First-principles data

TaAg₂Cu₃ (P4mm)
functional: PET-MAD-S 1.6 (machine-learned potential)
lowest optical phonon at the zone centre (negative if imaginary): 73.66 cm⁻¹

PdTe₃Se₂ (P2/m)
functional: HSE06
remark: doubtful: the cell and its end members may not have kept one structure
energy of mixing from PdTe5 and PdSe5 in the P2/m structure: -35.66 meV/atom